DFT results

intermetallic Mo3NiPt2(131) surface in No. 65; r2SCAN meta-GGA; adsorption energy of F by r2SCAN: -1.33 eV
fcc Fe(111) surface in No. 225; r2SCAN meta-GGA; adsorption energy of F by r2SCAN: -1.45 eV
GaPo4Sn3Zr4(001) surface in No. 111, slab: large; r2SCAN meta-GGA; adsorption energy of F by r2SCAN: -0.93 eV
Fe14In4Mn4Sc3Sn14(100) surface in No. 38; r2SCAN meta-GGA; adsorption energy of F by r2SCAN: -1.01 eV
Ti5Ta2Ir2C6 (titanium tantalum iridium carbide) in No. 166, (0001)-oriented surface, slab: large; r2SCAN meta-GGA; adsorption energy of F by r2SCAN: 0.25 eV
FeRuIrGe in P4/nmm, (001) surface; r2SCAN meta-GGA; adsorption energy of F by r2SCAN: -0.27 eV
intermetallic NiPt2(0001) surface in No. 194, slab: large; r2SCAN meta-GGA; adsorption energy of F by r2SCAN: 1.10 eV